Formula & Space group & Functional & Plasma frequency [eV] & Rms Fermi velocity [×10⁵ m/s] & Resistivity times mean free path [×10⁻¹⁶ Ω m²] & Lowest plasma frequency [eV] & Highest plasma frequency [eV] & Resistivity times mean free path along best axis [×10⁻¹⁶ Ω m²] \\
\hline
La$_{3}$IrIn$_{3}$Ge$_{2}$ & P$\bar{6}$2m & r2SCAN & 2.36 & 4.53 & 40.5 & 2.01 & 2.94 & 24.1 \\
Nb$_{3}$V$_{3}$B$_{4}$ & Amm2 & r2SCAN & 4.04 & 4.66 & 14.8 & 3.74 & 4.58 & 11.9 \\
Th2IrAs2 & P63/mmc & r2SCAN & 2.59 & 3.15 & 24.2 & 2.34 & 2.70 & 21.9 \\
MgRuSb & Pnma & r2SCAN & 2.99 & 3.61 & 21.5 & 2.28 & 4.03 & 12.2 \\
Sr$_{2}$Mg$_{3}$ZnGe$_{4}$ & P$\bar{4}$m2 & r2SCAN & 4.81 & 10.6 & 26.0 & 0.70 & 5.87 & 17.7 \\
TiCoIrGe & I$\bar{4}$m2 & r2SCAN & 2.44 & 4.70 & 41.4 & 1.64 & 3.53 & 20.7 \\
Ag2Sn & I4/mmm & r2SCAN & 7.57 & 11.9 & 10.7 & 6.29 & 8.13 & 9.41 \\
Mg$_{4}$RhPt & C2/m & r2SCAN & 4.85 & 7.57 & 17.5 & 4.04 & 5.67 & 14.4 \\